[DFT (PBE)] Mn2Ir2SnSi [Pmn21], -1% biaxial strain in the (001) plane: d_max from Sn to its first coordination shell = 2.895 Å, lattice strain Δd/d0 of the (001) planes = 1.026 %
[DFT-LDA] TiPtSe4 [P2_1/m]: enthalpy of formation = -0.73 eV/atom
[DFT (PBEsol)] monoclinic AlNbO4 [C2/m], on the lattice of GaNbO4: mh* (harmonic average over directions) = 3.264 mₑ
[CHGNet 0.3.0 (machine-learned potential)] In3GaN4 [P3m1], +1% biaxial strain in the (0001) plane: E_strain = 1.446 meV per atom, direction-averaged in-plane stress σip (positive for tension) = 1.580 GPa